With optB88-vdW//rev-vdW-DF2, we obtain for Al(C2H5)3 adsorbed on Al-terminated θ-CuAl2(001) precovered with 3.3 (Cp) per nm² (cell cross-section 1.83 nm^2) (remark: a rough estimate, and no saddle; the path's top lies elsewhere) a penetration energy of the molecule through the preadsorbed layer vs. gas phase of 0.64 eV. Calculations on a regular C-C bond site near the 4H-SiC/SiO2 interface (polar (0001)/(000-1) faces, model 4) (1.1 Å into the 4H-SiC from interface 1, the Si face, (0001), of 4H-SiC against SiO2, total charge +1, reaction: among the atoms of C-H-C, a step that breaks C-H and forms C-C and O-H) with HISS (remark: one path at one site in one model; the products have a lower arrangement; not checked against measurements) yield a ΔE = E_final − E_initial of 0.20 eV. Calculations on a C atom (in a molecule with no bond to the surface; bonded to H, N and 2 C; one of 2 alike) of intact adsorbed SiH3(NiPr2) on bare Ir(111) slab (surface coverage 0.98 nm⁻²) with r2SCAN ΔSCF on r2SCAN+rVV10 geometries (remark: its lab check passed, but had no case like this; at best metastable, as a reacted form is lower) yield a C 1s BE (vs. E_F, one-point calibration to experiment) of 284.61 eV. With DFT (PBEsol), we obtain for an interstitial Mo atom in θ-Al2O3 [C2/m, #12] (in the most stable geometry along its diffusion pathway) (remark: a rival form or path lies close; the supercell may bias an open shell's anisotropy; not checked against measurements) a minimum principal component of the elastic dipole tensor, charge state +2, Fermi level at the valence band maximum (positive for expansion) of -2.9 eV, a middle principal elastic dipole moment at charge +2, Fermi level at VBM (sign convention: positive expands the crystal) of 14.2 eV and a highest principal component of the elastic dipole tensor, P_max (charge state +2, Fermi level at the valence band maximum, positive for expansion of the host) of 43.9 eV.